Au/Au(2 ML)/Ru(0001) (single adatom, pseudomorphic film) was studied in RPBE (remark: not checked against measurements; the adatom is metastable, as it's lower once it enters or rearranges the surface; the added element's arrangement is assumed), where its hopping diffusion barrier in the easiest direction equals 0.144 eV.
Within r2SCAN+rVV10, a single Ru adatom on the Cu_0.75Pd_0.25 top layer of Cu(111) (remark: not checked against measurements; the added element's arrangement is assumed) is found to have a hopping diffusion barrier in the easiest direction of 0.221 eV.